formula  symmetry  method  formation energy [eV atom⁻¹]
LiO8Sb3  P21/c, monoclinic  HSE06  -1.50